First-principles data

splitting of surface-bound AlH(acac) into AlH* and acac* at Co(0001) (acac: acetylacetonate) was studied in harmonic transition-state theory on RPBE//rev-vdW-DF2, where its decadic logarithm of the forward rate coefficient in s⁻¹ at 200 °C equals -15.9, its decadic logarithm of the forward rate coefficient in s⁻¹ at 300 °C equals -11.2, its decadic logarithm of the forward rate coefficient in s⁻¹ at 400 °C equals -7.8 and its base-10 logarithm of the per-site reverse rate constant in s⁻¹ at 300 °C and unit coverages equals 9.6. Within ωB97M(2)//PBE0-D3(BJ), the gas-phase reaction BH2(OiPr) → BH + iPrOH (remark: not checked against measurements) is found to have an enthalpy of reaction at 298 K of 506.5 kJ/mol.